Computed values

The recoil ejection of Ga from the surface of pristine GaSb(110) (kick along the outward normal to the Ga atom, which has 3 Ga-Sb bonds to the surface and lies 0.77 Å below the highest atom, 1.58 nm² cell at 0 K, one trajectory after a recoil of 5.505 eV) was studied in r2SCAN molecular dynamics, where its normal component of the Ga kinetic energy after 14.65 fs equals 4.89 eV, its normal component of the Ga kinetic energy after 27.32 fs equals 4.02 eV, its normal component of the Ga kinetic energy after 44.29 fs equals 3.23 eV, its normal component of the Ga kinetic energy after 62.57 fs equals 2.94 eV, its normal component of the Ga kinetic energy after 78.45 fs equals 2.67 eV and its normal component of the Ga kinetic energy after 98.88 fs equals 2.21 eV.